DFT results

Crystal; Symmetry; System; Method; Calculated bandgap [eV]
ZrGeSi₂O₈; No. 5; (100) plane strained biaxially by -3%; GLLB-SC; 7.84
orthorhombic rubidium dihydrogen orthophosphate; No. 43; -; HSE06@PBE; 6.93
YLuAl₂O₆; No. 121; -; DFT-LDA; 3.71
Cd2MgZnTe4; Ama2; -; HSE06@PBE; 1.71